DFT results

O vacancy with added H near the Al₂O₃/In-terminated InAs(001) interface, 0.4 Å into the amorphous Al2O3 from interface 1, the upper cation-terminated (001) face of InAs against Al2O3
functional: HISS
remark: one site in one model; one charge is only metastable; the same calculation in HSE06 missed its lab check
transition level above valence band of InAs (0/-1): 1.27 eV

In vacancy close to the interface between HfO₂ and the In-terminated InAs(001) surface, in InAs, 0.2 Å from HfO₂/InAs interface 2, lower cation-terminated InAs(001) face, site coordinated by 2 As and 3 O
functional: HISS
remark: one site in one model; one charge is only metastable; includes a wider rearrangement of the stack; the carrier is trapped on other atoms nearby; the defect moves or rebonds away from this site; not converged with the cell's size; the same calculation in HSE06 missed its lab check
transition level above valence band of InAs (+1/0): 1.54 eV
transition level above valence band of InAs (0/-1): -0.06 eV